Simulation summary

r²SCAN run on rhombohedral Al7Pd2La3 (space group R-3m) finished: abs. cross section per particle volume (small sphere in water, 400–700 nm) = 14 μm²/μm³, abs. cross section per particle volume (small sphere in water, 700–1350 nm) = 5.1 μm²/μm³
r²SCAN run on rhombohedral BiAu9Sr2 (space group R-3m) finished: abs. cross section per particle volume (small sphere in water, 400–700 nm) = 20 μm²/μm³, abs. cross section per particle volume (small sphere in water, 700–1350 nm) = 4.0 μm²/μm³
r²SCAN run on Y4Ir2Ag (space group R-3m) finished: abs. cross section per particle volume (small sphere in water, 400–700 nm) = 21 μm²/μm³, abs. cross section per particle volume (small sphere in water, 700–1350 nm) = 7.6 μm²/μm³
r²SCAN run on monoclinic BiIn6Mg (space group C2/m) finished: abs. cross section per particle volume (small sphere in water, 400–700 nm) = 9.0 μm²/μm³, abs. cross section per particle volume (small sphere in water, 700–1350 nm) = 2.1 μm²/μm³
r²SCAN run on tetragonal Al3ZnBa (space group I4mm) finished: abs. cross section per particle volume (small sphere in water, 400–700 nm) = 12 μm²/μm³, abs. cross section per particle volume (small sphere in water, 700–1350 nm) = 5.7 μm²/μm³
r²SCAN run on Y6As2P3S (space group C2/m) finished: abs. cross section per particle volume (small sphere in water, 400–700 nm) = 11 μm²/μm³, abs. cross section per particle volume (small sphere in water, 700–1350 nm) = 5.6 μm²/μm³
r²SCAN run on monoclinic Au8Cu2Pd3 (space group P2/m) finished: abs. cross section per particle volume (small sphere in water, 400–700 nm) = 22 μm²/μm³, abs. cross section per particle volume (small sphere in water, 700–1350 nm) = 4.7 μm²/μm³
r²SCAN run on tetragonal Au6AgPt (space group P4/mmm) finished: abs. cross section per particle volume (small sphere in water, 400–700 nm) = 25 μm²/μm³, abs. cross section per particle volume (small sphere in water, 700–1350 nm) = 3.8 μm²/μm³